| Crystal | Space group | System | Method | Remark | Result |
|---|---|---|---|---|---|
| FePd6Zn5 | C2/m | neutral Pd-on-Zn antisite (next to 2 Fe, 8 Pd and 2 Zn), 24-atom cell | r2SCAN meta-GGA | - | electronic DOS in a window of about ±0.4 eV centered on the Fermi energy 0.325 states/eV per atom; spin polarization P close to the Fermi level -29.12 %; net spin magnetization integrated over the cell 7.581 μB; maximum local spin moment 3.441 μB |
| IrIn<sub>2</sub> | #225 | neutral indium interstitial (In<sub>i</sub>), cell size N<sub>atoms</sub> = 24 | r2SCAN-L | - | electronic DOS in a window of about ±0.4 eV centered on the Fermi energy 0.411 states/eV per atom |
| Sr<sub>2</sub>Pt<sub>4</sub>Ga<sub>3</sub>Sb | #115 | - | HSE12s | - | electronic DOS in a window of about ±0.4 eV centered on the Fermi energy 0.320 states/eV per atom |
| cesium magnesium bromide | #194 | (10-10) slab, 13.1 Å thick film | MS-PBEl | - | valence band maximum below the vacuum level 5.86 eV |
| HfPd<sub>2</sub>Au<sub>6</sub> | - | (100)-oriented film, ca. 12 Å thick, in the ordered crystal's own setting, outermost Au sites occupied by Hg | r2SCAN meta-GGA | doubtful | work function 4.31 eV |
| LaAuS2 | Pmma | (001) surface, 11.5 Å film | r2SCAN+rVV10+SOC | doubtful: it includes the strain energy of another functional's geometry | specific surface energy 0.47 J/m^2 |
| CsClF<sub>2</sub> | #58 | (010) slab, 7.6 Å thick film | HSE06 hybrid DFT | - | valence band maximum below the vacuum level 8.04 eV |
| YScGa | - | (100)-oriented film, ca. 8 Å thick, in the ordered crystal's own setting, outermost Ga sites occupied by In | SG4 | - | work function 3.96 eV |